DFT results

LDA run on Tl6AsPO8 in P3, #143 finished: harmonic mean of the directional hole effective masses = 1.276 m_0
PBEsol run on LaTiBiO6 in P312, #149 (remark: doubtful: two programs disagree under PBEsol) finished: harmonic mean of the directional hole effective masses = 3.916 m_0